Computed values

NbV2 (P6_3/mmc), point defect Mo_V (6-fold site), 12.5% Mo | MVS | density of states N(E) averaged over approximately EF ± 0.4 eV 0.739 states/eV per atom
TlCdCrCl6 (P312), (11-20) face, 9.7 Å film | HSE12 | ionisation energy 8.29 eV
W2S3Te (C2/m), 2D sheet, 2 layers | HSE06+D3(BJ) | CBM depth below vacuum 3.20 eV
HfZrNb2N4 (P-6m2), neutral point defect Hf_Zr, 32-atom cell | PBEsol | density of states N(E) averaged over approximately EF ± 0.4 eV 0.362 states/eV per atom
Ca2Rh (Fm-3m), (111) face, 15.7 Å film | PBEsol | electron work function 2.65 eV
Rh2AsBi (P21/c) | PBEsol | ΘD (elastic) 241.0 K
Mg6VCrO8 (P4/mmm) | PBEsol+DMFT | maximum long-time d-shell magnetic moment in the paramagnetic phase 3.861 μB | maximum instantaneous local moment of a d shell 3.910 μB
LaCuSe2 (P21/c), P substituting for Se (5-fold site), 6.25% P | r²SCAN | calculated largest spacing between adjacent energy levels near the Fermi level 1.129 eV | calculated HOMO-LUMO gap 0.000 eV
Cs2NaTiBr6, (110) film, about 8 Å thick, with Cl for the outermost Br | r²SCAN | ionisation energy 4.71 eV
BaLa3Ag4 (P4/mmm), neutral point defect La_Ba, 32-atom cell, from the pure elements | WC (remark: doubtful: it includes the strain energy of another functional's geometry) | formation enthalpy 0.04 eV
Al3B5N5P3 (Cm), neutral point defect Vac_B (site 1 of 5), 32-atom cell | vdW-DF2 (remark: doubtful: the moment doesn't fit the electron count, so bands are partly filled on this k-mesh) | net spin magnetic moment per cell 0.500 μB | largest local spin magnetic moment μ_spin 0.192 μB
Y3Pt2Ni (P4/mmm), (101) face, 13.0 Å film | HSE06 | electron work function 3.55 eV
Ti3Mo3Al2 (R32), (10-10) face, 4.1 Å film | r²SCAN+SOC | electron work function 3.89 eV
MoW3Pt4 (Fmm2) | r²SCAN | D_calc 19.40 g/cm3 | mean nearest-neighbour distance 2.740 Å | lattice constant a 5.480 Å | cell length b 8.978 Å | c-axis lattice parameter 9.936 Å | Mo–neighbour distance averaged over the 12 closest atoms 2.787 Å
Sn2Si5C4Ge3 (Cm) | r²SCAN | density of states N(E) averaged over approximately EF ± 0.4 eV 0.101 states/eV per atom | G_Hill 75.04 GPa | aggregate Young's modulus Y (VRH) 186.3 GPa | Voigt-Reuss-Hill Poisson ratio ν_VRH 0.241 | theoretical Vickers hardness (Hv, empirical model) 11.33 GPa
MnAlSi (Pnma) | HSE06 | calculated Eg^dir 2.253 eV
PtSnNb2S8 (Pm), 2D sheet, 1 layer | r²SCAN (remark: doubtful: it includes the strain energy of another functional's geometry) | heat of formation -0.80 eV/atom
Pd3Au2AgSn6 (C2/m) | PBEsol | density of states N(E) averaged over approximately EF ± 0.4 eV 0.353 states/eV per atom
HfZr2N (R-3m), (11-20) face, 4.8 Å film | PET-OMat-S (machine-learned potential) | surface energy γ 1.77 J/m²
Ba4ZnO (Cmcm), (100) face, 10.2 Å film | PBEsol | electron work function 2.28 eV
D024 TiPd3 (P6_3/mmc), point defect Au_Pd (site 1 of 2), 2.78% Au | HSE06 | density of states N(E) averaged over approximately EF ± 0.4 eV 0.305 states/eV per atom
TiTa2Ru4Al, thin film exposing the (110) face, about 9 Å thick, with Ir for the outermost Al | PBEsol | density of states N(E) averaged over approximately EF ± 0.2 eV 0.729 states/eV per atom
CrIr (P-6m2), point defect Pd_Ir, 1 in 18 | HSE06 | density of states N(E) averaged over approximately EF ± 0.4 eV 0.690 states/eV per atom
BaAl2Sn2 (P4/nmm), neutral point defect Sn_Al (4-fold site), 30-atom cell, from the pure elements | PBEsol | formation enthalpy -0.04 eV
W5MoIr5Cu (Pm) | SOGGA | density of states N(E) averaged over approximately EF ± 0.4 eV 0.595 states/eV per atom
Ni6AgBi (P4/mmm) | HSE06 | calculated band gap 0.00 eV
In4NP3 (Pmm2), Si substituting for N, 1 in 4 | MACE-MPA-0 (machine-learned potential) | substitutional energy 0.22 eV
WPt2Cu (Cmmm) | optPBE-vdW | calculated band gap 0.00 eV
CdRhF6 (R-3), neutral point defect Rh_i, 32-atom cell | PBEsol | density of states N(E) averaged over approximately EF ± 0.4 eV 0.590 states/eV per atom | DOS spin polarization near EF -15.18 % | net spin magnetic moment per cell 0.952 μB | largest local spin magnetic moment μ_spin 0.399 μB
BaCuSF, thin film exposing the (100) face, about 8 Å thick, with Cl for the outermost F | PBEsol | CBM depth below vacuum 2.97 eV
La2TaN3O (Immm), neutral Ta vacancy, 35-atom cell, from the pure elements | SevenNet-l3i5+D3(BJ) (machine-learned potential) | formation enthalpy 10.52 eV
MgHfZn11 (P-1), point defect Al_Zn (next to 10 Zn), 1 in 22 | HSE06 | substitutional energy 0.18 eV